DFT results

We ran r²SCAN+rVV10 with HSE06 band edges on the hexagonal C(0001)/trigonal SnS2(0001) interface (remark: this method failed a lab check: a barrier's change between two metals on one substrate) and found that its Schottky barrier to the conduction band is 0.257 eV and its Schottky barrier to the valence band is 2.03 eV.